Ir3PtGa4 intermetallic (space group P4/mmm, No. 123), (110) surface plane, t_film = 4.1 Å / DFT-HSE06 / work function: 4.95 eV
SrMgPd intermetallic (space group Pnma, No. 62), (100) surface plane, t_film = 11.3 Å / mBEEF / work function: 3.71 eV
Sc6Cu5Zn (space group Cmmm), (010) surface, 6.8 Å film / DFT-r2SCAN / work function: 3.60 eV
Mn2Fe3Al4 intermetallic, (10-10)-oriented film, film thickness ~14 Å, plane indexed on the ordered lattice, In replacing the outermost Al atoms / DFT-PBEsol / work function: 4.38 eV
Y2Cu6Al intermetallic (space group P-3m1, No. 164), (10-10) surface plane, t_film = 13.9 Å / DFT-r2SCAN / work function: 3.15 eV
BaAu2GaAl intermetallic (space group P4/nmm, No. 129), (100) surface plane, t_film = 9.2 Å / OFR2 / work function: 3.43 eV
Ca2ScPd3 intermetallic, (101)-oriented film, film thickness ~10 Å, plane indexed on the ordered lattice, Sr replacing the outermost Ca atoms / DFT-r2SCAN / work function: 2.97 eV
Mg2PdSn2 intermetallic (space group I41/amd, No. 141), (001) surface plane, t_film = 9.8 Å / HISS (remark: doubtful) / work function: 4.09 eV
BaMg2PtAu intermetallic (space group I4mm, No. 107), (100) surface plane, t_film = 8.7 Å / HSEsol / work function: 3.23 eV
WPt8 intermetallic (space group I4/mmm, No. 139), (001) surface plane, t_film = 5.8 Å / DFT-HSE06 / work function: 5.34 eV
RhCo2Ni2Al5 intermetallic (space group P4/mmm, No. 123), (101) surface plane, t_film = 5.6 Å / DFT-HSE06 (remark: doubtful) / work function: 4.10 eV
barium calcium bismuth oxide Ba2CaBiO6 (space group R-3, No. 148), (11-20) surface plane, t_film = 12.3 Å / DFT-r2SCAN / work function: 6.16 eV